First-principles data

Crystal, Method, Remark, Thermodynamic energy threshold E_thr at 0 K [eV]
gas-phase ion-pair formation e⁻ + SbCl2(NMe2) → SbCl2⁻ + NMe2⁺ + e⁻, PBE0-D3(BJ)//ωB97X-D3(BJ), "not checked against measurements; a ground state's spin is unsure; the ion is taken intact, though it has a lower isomer", 9.18
gas-phase dissociative electron attachment e⁻ + ZrCl2(OEt) → ZrCl2 + OEt⁻, ωB97M-V//ωB97X-D3(BJ), not checked against measurements, 3.68